DFT results

1. Fe₁₁Ba₂Ge₂O₂₂ (P3̄m1): r2SCAN+U number of electrons in occupied 4p states per Ge atom 1.0, mean energy of the filled germanium 4p states measured from the Fermi level -5.97 eV, number of electrons in occupied 2p states per O atom 5.2, mean energy of the filled oxygen 2p states measured from the Fermi level -4.73 eV
2. PtRh₂Ti₃ (P4/mmm): r²SCAN mean Ti Bader volume 9.7 Å^3, mean Rh Bader volume 19.5 Å^3, mean Pt Bader volume 21.7 Å^3
3. ZrSb₄O₁₂ (I4/mmm): r²SCAN energy above hull (E_hull) 74 meV/atom, atomisation energy per atom 4.69 eV per atom, density 5.86 g/cc, spin-orbit-corrected formation energy per atom -1.742 eV per atom
4. Ca₂K₂PoO₆ (C2/m): r2SCAN shifted to the HSE06 gap direct absorption edge (α = 1 μm⁻¹) 3.65 eV, theoretical absorption threshold measured from the band-gap energy 0.44 eV, direct absorption edge (α = 10 μm⁻¹) 3.84 eV, direct-transition absorption coefficient α(589 nm) 0.00 per μm, maximum theoretical PV efficiency for a 0.5-micrometer-thick absorber (direct absorption only) 0.8 %